Simulation summary

TaBO4 (I41/amd) | DD-r2SCANH with spin-orbit coupling | DD-r2SCANH minimum direct gap minus fundamental gap 0.04 eV
CuRhO2 (P63/mmc), temperature: 300, mass of: Rh, mass: 45.0 | Boltzmann equation in r2SCAN+U, with Rh's mass set to 45 | orientation-averaged phonon thermal conductivity at 300 K from the Boltzmann transport equation using r²SCAN+U and a modified mass for one element 82.90 W/mK | largest principal value of the r2SCAN+U BTE lattice thermal conductivity tensor at 300 K after mass substitution on one element 84.69 W/mK | lowest directional κ_L at 300 K (r2SCAN+U, phonon BTE, one element's mass altered) 79.31 W/mK | lattice thermal conductivity anisotropy ratio κ_max/κ_min at 300 K (BTE, r2SCAN+U, one element's mass changed) 1.07 | directionally averaged lattice thermal conductivity of the isotopically pure crystal at 300 K from the Boltzmann transport equation using r²SCAN+U, with an altered atomic mass for one element 86.29 W/mK | mean relative phonon linewidth at 300 K (BTE, r2SCAN+U, one element's mass changed) 0.52 %
wurtzite silicon carbide | r2SCANh | calculated direct band gap 5.13 eV | density ρ 3.24 g/cm^3 | energy above the convex hull of competing phases -312 meV atom⁻¹; vs measured: density 3.2 g/cm³ (2H wurtzite, single crystal, X-ray density, X-ray diffraction); SiC (cubic, F-43m): smallest direct gap 6.0 eV (300 K)
ZnIn3AsS4 (#1) | r2SCAN+rVV10 | cell volume per atom 25.0 Å^3/atom